DFT results

ZrTaN2 [P6_3/mmc]
functional: r2SCAN meta-GGA
minimum plasma energy over polarizations: 4.32 eV
flat-surface absorptance averaged over the solar spectrum: 38 %
localized surface plasmon resonance quality factor −ε1/ε2 at 633 nm: 0.35
reflectance (633 nm): 66 %
visible light transmittance of a 10 nm thick film: 22 %

NaH2Se(SeH) [P2_1]
functional: rev-vdW-DF2
magnetic moment: 0.00 μ_B/atom

CaPdBi [F-43m]
functional: linear response in PBEsol
EPC constant λ: 0.45

CuInBr4 [P-42c]
functional: r²SCAN+rVV10
E_f: -0.74 eV/atom